Computed values

* SnNi2La2 (P4/mbm), (100) slab, slab thickness = 7.5 Å: HSE06 E_vac − EF 2.47 eV
* indium(II) iodide (InI2), (001)-oriented film, ~11 Å thick: LDA IP 5.83 eV
* barium disilicide (BaSi2) (P6/mmm), (10-11) slab, slab thickness = 17.3 Å: r2SCAN+SOC E_vac − EF 3.07 eV
* AlHg3Sr2 (P-6m2): PET-MAD-S 1.6 (machine-learned potential) formation enthalpy -0.46 eV/atom
* Ir7W (Fm-3m), neutral Ir on the W site (IrW), W-rich case, periodic cell with 32 atoms: LAK (remark: doubtful: it includes the strain energy of another functional's geometry) defect formation enthalpy ΔHf 1.37 eV
* γ-magnesium orthogermanate, Si substituting for O (SiO), on 1 of 32 sublattice sites: HSE06 energy of substitution 10.09 eV
* Pt2Hf2Se3Te5 (P1), vanadium substituting for Pt (site 2 of 2), on 1 of 4 sublattice sites: vdW-DF2 DOS within ~0.4 eV of EF 0.315 states/eV per atom, spin polarisation near the Fermi level 32.39 %, M_tot per cell 1.242 Bohr magnetons, largest single-site spin moment (m_max) 1.574 Bohr magnetons
* Cu3NiCo3 (I4mm), (100) slab, slab thickness = 6.2 Å: EAM (force field) γ_surf 2.00 J m⁻²